Simulation summary

1. Al/W co-doped tetragonal HfO<sub>2</sub> (P42/nmc) with 12.5% Al and 6.25% W on the cation sites, fully relaxed Hf<sub>26</sub>Al<sub>4</sub>W<sub>2</sub>O<sub>64</sub> supercell, one special quasi-random structure: r2SCAN+rVV10 (remark: the tetragonal cell is distorted, and is tetragonal only on average) mean Born effective charge of Al 3.26 e, mean Born effective charge of Hf 5.18 e, mean Born effective charge of W 6.41 e, mean Born effective charge of O -2.51 e
2. tetragonal (P42/nmc) ZrO2 with Al on 6.25% of the cation sites and H on 3.12% of the anion sites, stress-free, one quasi-random Zr30Al2O62H2 cell: r2SCAN+rVV10 mean Born effective charge of Al 3.28 e, mean Born effective charge of Zr 5.36 e, mean Born effective charge of O -2.67 e, mean Born effective charge of H -0.99 e